Simulation summary

Hf2SiO (R-3m); DFT-PBEsol (remark: doubtful); DOS near EF (about ±0.2 eV): 0.237 states/eV per atom
antiperovskite GaCr3N; DFT-PBEsol; DOS near EF (about ±0.2 eV): 1.036 states/eV per atom
Hg2BaCTe (P3m1); DFT-PBE; DOS near EF (about ±0.2 eV): 0.064 states/eV per atom
SnTa3Se8, two-dimensional (2D) nanosheet, cell parameters taken from Ti3SnSe8; DFT-PBEsol; DOS near EF (about ±0.2 eV): 0.492 states/eV per atom
Ga3InN3Sb (P3m1), -2.4% biaxial strain parallel to (0001), zero out-of-plane strain; rVV10; DOS near EF (about ±0.2 eV): 0.128 states/eV per atom; strain energy: 17.92 meV atom⁻¹; mean in-plane stress σ∥ (positive = tensile): -7.453 GPa
AuCu3Sn4 (P2/m), +3% uniaxial strain along [100]; PW91 (remark: doubtful: the k-mesh, or the interpolation on it, may be too coarse); DOS near EF (about ±0.2 eV): 0.335 states/eV per atom
Ni6PtMn (P4/mmm), uniaxial ε_[110] = +2%, ε⊥ = 0; DFT-PBEsol; DOS near EF (about ±0.2 eV): 1.563 states/eV per atom; spin polarization near EF: -36.60 %; maximum local spin moment: 3.177 μB; strain energy: 4.859 meV atom⁻¹; σ (uniaxial, tension positive): 6.755 GPa
NbTaB2 (Amm2), uniaxial ε_[100] = +3%, ε⊥ = 0; DFT-PBE; DOS near EF (about ±0.2 eV): 0.226 states/eV per atom; strain energy: 16.00 meV atom⁻¹; σ (uniaxial, tension positive): 14.68 GPa
Ni2Co3Fe2 (I4mm), uniaxial ε_[110] = +3.6%, ε⊥ = 0; DFT-PBE; DOS near EF (about ±0.2 eV): 1.006 states/eV per atom; spin polarization near EF: -65.32 %; maximum local spin moment: 2.619 μB; strain energy: 9.895 meV atom⁻¹; σ (uniaxial, tension positive): 7.597 GPa
AlCo2Ru (Fm-3m); DFT (LDA); DOS near EF (about ±0.2 eV): 0.971 states/eV per atom; mean Fermi speed: 2.226 10⁵ m/s; spin polarization near EF: -36.06 %; maximum local spin moment: 1.391 μB
ThSbTe (P4/nmm), -1% biaxial strain in the (100) plane; DFT-PBEsol (remark: doubtful); DOS near EF (about ±0.2 eV): 0.484 states/eV per atom
Mo2Re2TaP5 (Amm2), external pressure of 7.5 GPa; DFT-PBE; DOS near EF (about ±0.2 eV): 0.496 states/eV per atom
MnRhNiSn (F-43m), at 15 GPa; DFT-PBEsol; DOS near EF (about ±0.2 eV): 0.703 states/eV per atom; mean Fermi speed: 4.096 10⁵ m/s; spin polarization near EF: -31.48 %; maximum local spin moment: 3.462 μB
MoWP2I2 (P-6m2); DFT (LDA); DOS near EF (about ±0.2 eV): 0.573 states/eV per atom
Ga6Na3K (I4mm), biaxial ε∥ = +1.5%, (001) plane; DFT (LDA) (remark: doubtful: the k-mesh, or the interpolation on it, may be too coarse); DOS near EF (about ±0.2 eV): 0.075 states/eV per atom
TiHfC (R3m), biaxial ε∥ = +1%, (10-10) plane; optB86b-vdW; DOS near EF (about ±0.2 eV): 0.607 states/eV per atom; mean Fermi speed: 3.131 10⁵ m/s
TiMo (Cmmm), -0.5% biaxial strain in the (001) plane; revPBE; DOS near EF (about ±0.2 eV): 1.244 states/eV per atom; mean Fermi speed: 4.309 10⁵ m/s
NiCo4Hf5 (P4/mmm), biaxial ε∥ = +1%, (001) plane; DFT-PBE; DOS near EF (about ±0.2 eV): 0.769 states/eV per atom; spin polarization near EF: -0.22 %; maximum local spin moment: 1.044 μB
SnCdTe2 (P4mm); rVV10; DOS near EF (about ±0.2 eV): 0.392 states/eV per atom; mean Fermi speed: 4.574 10⁵ m/s
ZrMoN2 (P4/mmm); WC; DOS near EF (about ±0.2 eV): 0.662 states/eV per atom; mean Fermi speed: 5.004 10⁵ m/s
ZnAl (R-3m), +3% biaxial strain in the (0001) plane, other dimensions held; PBE+D3; DOS near EF (about ±0.2 eV): 0.313 states/eV per atom; mean Fermi speed: 14.39 10⁵ m/s; strain energy: 15.41 meV atom⁻¹; mean in-plane stress σ∥ (positive = tensile): 4.517 GPa
AuNa3 (Fm-3m); DFT (LDA); DOS near EF (about ±0.2 eV): 0.263 states/eV per atom; mean Fermi speed: 8.651 10⁵ m/s; Hill shear modulus: 10.67 GPa; aggregate Young's modulus Y (VRH): 28.54 GPa; second-order elastic constant C11: 34.02 GPa; second-order elastic constant C12: 26.86 GPa
W5Ti2 (Fmmm), uniaxially strained by +2% along [100]; DFT (r2SCAN); DOS near EF (about ±0.2 eV): 0.800 states/eV per atom
WSiC2 (P3m1); DFT-PBE; DOS near EF (about ±0.2 eV): 0.389 states/eV per atom